Fm-3m Al(100) on Fm-3m KBr(100) | r2SCAN+rVV10 with HSE06 band edges (remark: this method failed a lab check: a barrier's change between two metals on one substrate) | n-type Schottky barrier height: 2.75 eV | p-type Schottky barrier height: 2.77 eV
P6/mmm LaZn5(10-10) on P-3m1 MgBr2(0001) | r2SCAN+rVV10 with HSE06 band edges (remark: this method failed a lab check: a barrier's change between two metals on one substrate) | n-type Schottky barrier height: 1.17 eV | p-type Schottky barrier height: 4.29 eV
Fm-3m Au(111) on P21/c TaON(100) | r2SCAN+rVV10 with HSE06 band edges (remark: this method failed a lab check: a barrier's change between two metals on one substrate) | n-type Schottky barrier height: 0.504 eV | p-type Schottky barrier height: 2.57 eV
cubic CuI (110) contacted by monoclinic CuAl (001) | r2SCAN+rVV10 with HSE06 band edges (remark: this method failed a lab check: a barrier's change between two metals on one substrate) | n-type Schottky barrier height: 1.97 eV | p-type Schottky barrier height: 0.588 eV
orthorhombic Zn₂SnO₄ (100) [spinel (110)] contacted by hexagonal Ti₅Si₃ (101̄0) | r2SCAN+rVV10 with HSE06 band edges (remark: this method failed a lab check: a barrier's change between two metals on one substrate) | n-type Schottky barrier height: -0.240 eV | p-type Schottky barrier height: 3.06 eV
cubic CaS (100) contacted by rhombohedral PdCoO₂ (011̄5) | r2SCAN+rVV10 with HSE06 band edges (remark: this method failed a lab check: a barrier's change between two metals on one substrate) | n-type Schottky barrier height: 1.55 eV | p-type Schottky barrier height: 1.84 eV
hexagonal BN (0001) contacted by cubic HfC (100) | r2SCAN+rVV10 with HSE06 band edges (remark: this method failed a lab check: a barrier's change between two metals on one substrate) | n-type Schottky barrier height: 2.63 eV | p-type Schottky barrier height: 2.88 eV
cubic C (111) contacted by cubic YNi₂ (111) | r2SCAN+rVV10 with HSE06 band edges (remark: this method failed a lab check: a barrier's change between two metals on one substrate) | n-type Schottky barrier height: 4.14 eV | p-type Schottky barrier height: 1.17 eV